Calculated properties

Ga2PAs (space group Cm) / HSEsol / calculated energy gap: 1.70 eV [experiment: GaP0.5As0.5 (alloy, F-43m): band gap 2.05 eV]
T2-MgAl2C2 (space group P-3m1) / hybrid DFT (HSE06) / calculated energy gap: 2.51 eV
Li$_{2}$BaSe$_{2}$ (lithium barium selenide) (space group I4/mmm, no. 139), on the lattice of Li2BaTe2 / DFT-PBEsol / calculated energy gap: 1.88 eV
Fe$_{6}$AlGe (iron aluminum germanide) (space group P4/mmm, no. 123) / hybrid DFT (HSE06) (remark: doubtful: it relaxed to a cell whose proportions differ from the given one's by over 8%) / calculated energy gap: 0.00 eV
CaGaSi (calcium gallium silicide) (space group Pmmm, no. 47), on the lattice of SrGaSi / r2SCAN+SOC / calculated energy gap: 0.00 eV [experiment: unstrained CaGaSi (phase not stated): band gap 0 eV (a metal, no gap)]
intermetallic Ta$_{2}$Ru$_{3}$ (space group Fmmm, no. 69) / HSEsol+SOC / calculated energy gap: 0.00 eV
monoclinic TlPbFCl₂ (space group P2₁/m, No. 11) / HISS / calculated energy gap: 4.40 eV
AgScSSe (space group Cm, no. 8), -1% biaxial strain in the (010) plane / PBE0 / calculated energy gap: 2.32 eV
SrAl$_{2}$Ga$_{2}$S$_{7}$ (strontium aluminum gallium sulfide) (space group P$\bar{1}$, no. 2) / hybrid DFT (HSE06) / calculated energy gap: 3.30 eV
HgMg$_{3}$Se$_{2}$Te$_{2}$ (space group R3m, no. 160) / DFT (r2SCAN) / calculated energy gap: 0.91 eV
Mo2O2IBr3 (space group P1) / hybrid DFT (HSE06) / calculated energy gap: 0.00 eV
NiAs-type CrS, on the lattice of NbS / DFT (r2SCAN) / calculated energy gap: 0.00 eV